Zr4PdAu [P4/mmm], (110) surface, 9.3 Å film / hybrid DFT (HSE06) / calculated electronic band gap 0.00 eV
tetragonal Th<sub>2</sub>NSbO [I-4m2], (100) surface, 6.0 Å thick layer / DFT (LDA) / calculated electronic band gap 0.00 eV
Zn<sub>3</sub>Ni<sub>2</sub>Pd, (110)-oriented film, roughly 8 Å in thickness, outermost Ni sites occupied by Mn / hybrid DFT (HSE06) / calculated electronic band gap 0.00 eV
orthorhombic IrAsTe [Pca2<sub>1</sub>], (010) surface, 18.5 Å thick layer / hybrid DFT (HSE06) / calculated electronic band gap 1.12 eV
tetragonal Au<sub>4</sub>RhY<sub>5</sub> [P4/mmm] / hybrid DFT (HSE06) / calculated electronic band gap 0.00 eV
orthorhombic AlSc<sub>3</sub>N<sub>4</sub> [Pmmn], (001) surface, 12.3 Å thick layer / DFT (PBEsol) / calculated electronic band gap 0.42 eV
Pd6Ge2Sb [P-62m] / hybrid DFT (HSE06) / calculated electronic band gap 0.00 eV
Ta8Sn [I4/mmm], (110) surface, 6.9 Å film / HSE12s / calculated electronic band gap 0.00 eV
RaI4 [P-1] / hybrid DFT (HSE06) / calculated electronic band gap 2.30 eV
FeCoSi [Pnma], (010) surface, 7.4 Å film / vdW-DF2 / calculated electronic band gap 0.00 eV
monoclinic Cu<sub>10</sub>MoV [C2/m] / optPBE-vdW (remark: doubtful) / calculated electronic band gap 0.00 eV
monoclinic WTi<sub>2</sub> [P2<sub>1</sub>/m], (010) surface, 8.9 Å thick layer / hybrid DFT (HSE06) / calculated electronic band gap 0.00 eV
orthorhombic Al<sub>3</sub>Ag<sub>4</sub> [Immm], (100) surface, 6.1 Å thick layer / v2-sregTM / calculated electronic band gap 0.00 eV
rhombohedral Al<sub>2</sub>HfSc<sub>4</sub> [R-3m] / hybrid DFT (HSE06) / calculated electronic band gap 0.00 eV
LiSrBi [P4/nmm] / PBEsol+D3 / calculated electronic band gap 0.61 eV
hexagonal Al<sub>3</sub>AuY<sub>3</sub>Ge<sub>2</sub> [P-62m], (10-10) surface, 12.1 Å thick layer / hybrid DFT (HSE06) / calculated electronic band gap 0.00 eV